DFT results

compound	space group	case	experiment	functional	remark	result
Rb3KI4	Cmmm, No. 65	-	-	r2SCAN+D4	-	mean electronic relative permittivity 2.686; long-wavelength refractive index (mean over directions) 1.639
GaB2P3	Imm2	-	-	PBEsol	doubtful	mean electronic relative permittivity 10.67; mean lattice thermal conductivity at 300 K 85.30 W/(m K); mean lattice thermal conductivity at 300 K with a single isotope of each element 90.60 W/(m K); long-wavelength refractive index (mean over directions) 3.267
BaScF5	P4/mmm, No. 123	-	-	LDA	-	mean electronic relative permittivity 2.955; long-wavelength refractive index (mean over directions) 1.719; birefringence (extraordinary less ordinary index) -0.051
HfZrSiGeO8	I-4m2, No. 119	-	-	r2SCAN+D3(BJ)-ATM	-	mean electronic relative permittivity 3.924; long-wavelength refractive index (mean over directions) 1.981; birefringence (extraordinary less ordinary index) 0.072
ZnWO4	P2/c, No. 13	uniaxial [001] strain of +2.4%, laterally clamped	unstrained ZnWO4 (P2/c): refractive index = 2.2	r2SCAN+D3(BJ)	-	mean electronic relative permittivity 4.882; long-wavelength refractive index (mean over directions) 2.209
anatase (TiO2)	-	-	electronic permittivity = 6.25 (anatase, single crystal, from square of refractive index), refractive index = 2.5 (anatase, rounded value), size of the birefringence = 0.073 (anatase, at 589 nm, uniaxial negative)	r2SCAN+D3(BJ)-ATM	-	mean electronic relative permittivity 6.009; long-wavelength refractive index (mean over directions) 2.451; birefringence (extraordinary less ordinary index) -0.092
InGa2AlP4	P-42m, No. 111	+0.5% biaxial strain parallel to (001)	-	PBEsol	doubtful	mean electronic relative permittivity 10.25; long-wavelength refractive index (mean over directions) 3.202
CsPbO6I	P312, No. 149	P = 5 GPa	-	LDA	-	mean electronic relative permittivity 3.508; long-wavelength refractive index (mean over directions) 1.873
Ca4Po3Te	Pm-3m, No. 221	-	-	r2SCAN	-	mean electronic relative permittivity 6.545; long-wavelength refractive index (mean over directions) 2.558; birefringence (extraordinary less ordinary index) 0.000
Cs2H2FCl3	Fmm2	+2.4% uniaxial strain along [100]	-	PBEsol	-	mean electronic relative permittivity 2.427; long-wavelength refractive index (mean over directions) 1.558
Sc2Ga2AlN5	R3m, No. 160	-	-	EV93	-	mean electronic relative permittivity 8.074; long-wavelength refractive index (mean over directions) 2.841; birefringence (extraordinary less ordinary index) -0.053
Mg2SiGeO6	C2/m, No. 12	-	-	PBEsol	-	mean electronic relative permittivity 3.654; mean lattice thermal conductivity at 300 K 9.130 W/(m K); mean lattice thermal conductivity at 300 K with a single isotope of each element 9.236 W/(m K); long-wavelength refractive index (mean over directions) 1.911
InGaAlN3	Cm	-	-	PBEsol	doubtful	mean electronic relative permittivity 6.206; long-wavelength refractive index (mean over directions) 2.491
AgZn3InS5	P1, No. 1	P = 3 GPa	AgZn3InS5 (phase not stated) at ambient pressure: refractive index = 2.46 (at 532 nm, in the basal plane, 298 K)	PBEsol	doubtful	mean electronic relative permittivity 6.713; long-wavelength refractive index (mean over directions) 2.591
Sr2CaSnTe2Se2	P2/m, No. 10	-	-	N12	-	mean electronic relative permittivity 7.708; long-wavelength refractive index (mean over directions) 2.776
Cs2NaLiTe2	P-4m2	-	-	r2SCAN+D3(BJ)	-	mean electronic relative permittivity 4.063; long-wavelength refractive index (mean over directions) 2.016; birefringence (extraordinary less ordinary index) -0.054
LiZnH3	R-3c	-	-	r2SCAN	-	mean electronic relative permittivity 4.101; long-wavelength refractive index (mean over directions) 2.025; birefringence (extraordinary less ordinary index) -0.078
Li2LaLuTe4	P2/m	-	-	r2SCAN+D3(BJ)	-	mean electronic relative permittivity 7.305; long-wavelength refractive index (mean over directions) 2.703
Rb4SnPbAs4	I222	-	-	PBEsol	doubtful	mean electronic relative permittivity 7.607; long-wavelength refractive index (mean over directions) 2.758
MgThN2	Pmmn, No. 59	-	-	PBEsol	doubtful	mean electronic relative permittivity 7.625; long-wavelength refractive index (mean over directions) 2.761
Zn4Te3Se	Amm2, No. 38	-	-	r2SCAN+D3(BJ)-ATM	-	mean electronic relative permittivity 7.066; long-wavelength refractive index (mean over directions) 2.658
CdZn3Se4	Pm, No. 6	-	-	PBEsol	doubtful	mean electronic relative permittivity 7.432; long-wavelength refractive index (mean over directions) 2.726
K2CaMgAs2	P-4m2, No. 115	-	-	PBEsol	doubtful	mean electronic relative permittivity 6.517; long-wavelength refractive index (mean over directions) 2.553
KLi2PS4	I-42m, No. 121	-	-	r2SCAN+D4	-	mean electronic relative permittivity 3.838; long-wavelength refractive index (mean over directions) 1.959; birefringence (extraordinary less ordinary index) 0.003
NaAlTe2	P-3m1	-	-	PBEsol	doubtful	mean electronic relative permittivity 9.207; long-wavelength refractive index (mean over directions) 3.034
PbSn2ZnS4	Cm, No. 8	-3% biaxial strain parallel to (100)	-	PBEsol	doubtful	mean electronic relative permittivity 13.49; long-wavelength refractive index (mean over directions) 3.673
BaSiCl5F	I4mm	-	-	r2SCAN	-	mean electronic relative permittivity 2.384; long-wavelength refractive index (mean over directions) 1.544; birefringence (extraordinary less ordinary index) -0.072
LuSc3O6	R3, No. 146	lattice fixed to that of LaSc3O6	-	HLE16	-	mean electronic relative permittivity 4.339; long-wavelength refractive index (mean over directions) 2.083; birefringence (extraordinary less ordinary index) -0.091
Rb2YScS4	P2/m	-	-	PBEsol	-	mean electronic relative permittivity 5.429; long-wavelength refractive index (mean over directions) 2.330
Rb2PdHg2Cl8	C2/m, No. 12	-	-	r2SCAN+D3(BJ)-ATM	-	mean electronic relative permittivity 3.302; long-wavelength refractive index (mean over directions) 1.817
K2HfCl2I4	C2/m, No. 12	-	-	r2SCAN+D3(BJ)-ATM	-	mean electronic relative permittivity 3.624; long-wavelength refractive index (mean over directions) 1.904
Al3BP3Sb	Amm2, No. 38	-	-	PBEsol	doubtful	mean electronic relative permittivity 10.12; mean lattice thermal conductivity at 300 K 43.35 W/(m K); mean lattice thermal conductivity at 300 K with a single isotope of each element 44.26 W/(m K); long-wavelength refractive index (mean over directions) 3.181